First-principles data

sapphire (Al2O3), N_i, charge 0, spin 1/2, about C1 symmetry, nucleus: Al with 5 O at 1.83 to 2.08 Å and 1 N at 1.92 Å, 1.92 Å from the atom with the most spin / HSE06 (remark: the isotropic part lacks core polarization) / ²⁷Al principal hyperfine constant A_ii (smallest in magnitude) -15.8 MHz / intermediate-magnitude principal value of the ²⁷Al hyperfine tensor -17.9 MHz / largest-magnitude principal component of A(²⁷Al) -18.0 MHz
ferroelectric orthorhombic phase of HfO2 with 25% Zr on cation sites, the dopants filling neighbouring cation layers perpendicular to [100] one after another, zero stress, Hf24Zr8O64 supercell, homogeneous polarization switching via the tetragonal phase / r2SCAN (remark: not checked against measurements) / transition-state energy for polarization switching, relative to the initial polar state 72.5 meV per formula unit / energy difference between the reversed and initial states at fixed dopant positions 0.0 meV per formula unit / switched charge density along c divided by two (P_s) 52.2 μC cm⁻²
reaction Ru(dmbd)* + O* → Ru(CH3C(CH)C(CH2)CH3)* + OH* on Ru(10-15), dmbd: 2,3-dimethylbutadiene / rev-vdW-DF2 / carbon-hydrogen distance in the activated complex (bond being broken) 1.45 Å / H–O distance in the transition state, forming bond 1.21 Å / imaginary frequency of the transition state (magnitude, rigid slab) 1445 cm^-1 / q_Bader(ads) at the TS -0.78 e / ΔZPE‡ (forward) -0.11 eV
slab model of the monoclinic Hf0.5Zr0.5O2 (111) surface (P21/c, free-standing, 5 cation layers), layered Hf/Zr ordering, 3 adsorbed H2O per face, 49 Å² surface cell / LDA on r2SCAN+rVV10 geometries (remark: the same calculation in r2SCAN+rVV10 missed its lab check) / surface formation energy (mean of both faces, relative to the crystal and free H2O at 0 K) -0.20 J m-2 / average adsorption energy E_ads per H2O molecule, referenced to the clean slab (negative if favourable) -1.818 eV
a free-standing (110) film of 2 cation layers cut from α-PbO2-type (Pbcn) TiO2, indexed on a 4.5 × 5.5 × 4.9 Å cell, bare / PBEsol on r2SCAN+rVV10 geometries (remark: not checked against measurements) / surface formation energy (mean of both faces) 0.87 J m-2 / absolute electrostatic potential energy difference between the vacuum regions on either side of the slab 0.00 eV
cubic Y2O3 (space group Ia-3), vacancy of O, charge -1, spin 1/2, about C1 symmetry, nucleus: O with 4 Y at 2.21 to 2.29 Å, 4.54 Å from the atom with the most spin / DD-PBE0 on HSE06 geometries (remark: the sign means little, as η is near 1) / electric quadrupole interaction constant eQV_zz/h of O-17 1.10 MHz
C (space group #227), constant hydrostatic P = 4 GPa, tension ∥ [100], other σ_ij relaxed, σ and ε referenced to the state under P alone / r2SCAN (remark: past the first instability in r2SCAN) / true stress at 32.5% elongation 217.7 GPa / true stress at 35% elongation 221.2 GPa / true stress at 37.5% elongation 222.7 GPa / true stress at 40% elongation 220.9 GPa / true stress at 42.5% elongation 217.6 GPa
AlH2(CH3O)(ads) on Al3Ta(110) with Al termination / rev-vdW-DF2 / ΔZPVE on adsorption 0.05 eV / q_ads (Bader) -0.78 e / ΔΦ_ads at an area of 1.4 nm² per adsorbate -0.09 eV / top harmonic vibrational frequency of the adsorbed species 3020 cm^-1